Calculated properties

crystal  space group  theory  remark  result
Ni$_{3}$Sc$_{3}$Y$_{2}$  No. 57  r²SCAN  -  enthalpy of formation -0.33 eV atom⁻¹
(110)-oriented EuF$_{7}$Hf surface  No. 4  r²SCAN  may be polar  surface energy per unit area 0.50 J/m²